[DFT (r2SCAN)] Ca2Pt7InP3 (space group I-4m2), (114) surface: surface energy γ = 1.2 J m⁻²
[DFT (r2SCAN)] Rh2SrO4 (space group Pmmn), (010) slab (remark: may be polar): surface energy γ = 1.9 J m⁻²
[DFT (r2SCAN)] Zr5Se (space group C2/m), (201) slab: surface energy γ = 1.2 J m⁻²
[DFT (r2SCAN)] CsCu3O2 (space group P-3m1), (0001) surface (remark: may be polar): surface energy γ = 0.7 J m⁻²
[r2SCAN+D4] Ge2AsS2 (space group C2/m), (10-1) slab (remark: perhaps lowered by a distortion): surface energy γ = 0.2 J m⁻²
[DFT (r2SCAN)] MgAl10O16 (space group R3m), (0001) surface: surface energy γ = 1.3 J m⁻²
[DFT (r2SCAN)] Zn3RhCa2 (space group R-3m), (02-21) slab: surface energy γ = 0.9 J m⁻²
[DFT (r2SCAN)] SrMg4Sn2 (space group P42/mnm), (301) surface: surface energy γ = 0.7 J m⁻²
[DFT (LDA)] GaSc3N2 (space group P63/mmc), (20-21) slab: surface energy γ = 1.7 J m⁻²
[r2SCAN+rVV10] tolovkite (IrSbS) (space group P213), (100) slab: surface energy γ = 1.5 J m⁻²
[DFT (r2SCAN)] Sn2IrPr (space group Immm), (105) slab: surface energy γ = 0.9 J m⁻²
[DFT (r2SCAN)] Al6Cu5 (space group Immm), (100) slab: surface energy γ = 1.0 J m⁻²
[DFT (r2SCAN)] Ga6Zr5Sc5 (space group Amm2), (120) slab: surface energy γ = 1.7 J m⁻²
[DFT (r2SCAN)] BiMg4Al3Cr4S16 (space group P2/m), (10-1) surface: surface energy γ = 0.8 J m⁻²
[r2SCAN+rVV10] Bi16Al31NbSb16 (space group C2), (30-1) slab: surface energy γ = 0.7 J m⁻²
[DFT (r2SCAN)] Sn2Y (space group Cmcm), (111) slab: surface energy γ = 0.8 J m⁻²
[r2SCAN+rVV10] SnTe5 (space group P2/m), (10-2) slab (remark: perhaps lowered by a distortion): surface energy γ = 0.3 J m⁻²
[r2SCAN+rVV10] Sb2TeS2 (space group R3m), (11-20) slab: surface energy γ = 0.4 J m⁻²
[DFT (r2SCAN)] chalcopyrite cadmium tin phosphide (space group I-42d), (001) slab (remark: may be polar): surface energy γ = 0.8 J m⁻²
[DFT (r2SCAN)] Zn4Mg7BaO12 (space group P3m1), (01-11) slab: surface energy γ = 0.4 J m⁻²
[DFT (r2SCAN)] GaInO2 (space group R32), (10-11) slab: surface energy γ = 0.5 J m⁻²
[DFT (r2SCAN)] Pr5Si4 (space group P41212), (221) slab: surface energy γ = 1.1 J m⁻²
[DFT (r2SCAN)] PrTiSbO6 (space group P312), (10-12) surface: surface energy γ = 1.3 J m⁻²
[r2SCAN+rVV10] TlLaC2O6 (space group C2/c), (001) slab: surface energy γ = 0.4 J m⁻²
[DFT (r2SCAN)] TiCa16Ge15O48 (space group P-1), (10-1) slab: surface energy γ = 1.3 J m⁻²
[DFT (r2SCAN)] Ta3LaO9 (space group Pnma), (001) slab: surface energy γ = 1.0 J m⁻²
[r2SCAN+rVV10] InZnAgSe3 (space group C2221), (110) slab: surface energy γ = 0.5 J m⁻²
[DFT (r2SCAN)] Ta2MoBe2 (space group P4/mbm), (310) surface: surface energy γ = 3.2 J m⁻²
[DFT (PBEsol)] Ti6PtSb (space group Pm-3), (210) surface: surface energy γ = 2.1 J m⁻²
[DFT (r2SCAN)] FeB-type CuY (space group Pnma), (012) slab: surface energy γ = 1.3 J m⁻²
[DFT (r2SCAN)] IrZn15 (space group P-6m2), (11-20) surface: surface energy γ = 0.9 J m⁻²
[DFT (r2SCAN)] HfAs2 (hafnium diarsenide) (space group Pnma), (001) slab: surface energy γ = 1.1 J m⁻²